Computed values

Calculations on the reaction O-[C6H15Si]* + MoCl5 → O-MoCl4* + [C6H15Si]Cl at a full inhibitor layer of (tert-butyl)(dimethylamino)dimethylsilane (bound by SiMe2(tBu)(NMe2) + H* → SiC6H15* + C2H7N; 2.1 per nm²) on OH-terminated amorphous SiO2 (4.1 OH nm⁻²) (supercell area of 1.45 nm²) with r2SCAN+rVV10 (remark: not checked against measurements; one patch of a glass that a learned potential made; the slab has a lower form) yield an energy change of reaction from isolated reactants to adsorbed products of 1.21 eV and a reaction energy from the separated reactants to the separated products of 0.14 eV.
Calculations on an O atom (bonded to 3 In at 2.12 to 2.23 Å) in amorphous InGaZnO4 quenched at 3 K/ps (quenched structure 2, no defects) with r2SCAN with semicore states (remark: such values missed their lab check; a learned potential made the glass) yield a ¹⁷O C_Q of 4.50 MHz.